First-principles data

bare (0001) face of beta-Si3N4, B atom (bonded to 4 H and B; 1.8 Å above the adsorbate-free surface's top heavy atom) of intact adsorbed B2H6, coverage 0.67 × 10¹⁴ cm⁻² by r2SCAN ΔSCF on r2SCAN+rVV10 geometries (remark: its lab check passed, but had no case like this; the surface is metastable, as it has a lower form; at best metastable, as a reacted form is lower) => core-level B 1s binding energy (from the vacuum level of the adsorbate-free surface, calibrated to one measured line) 196.89 eV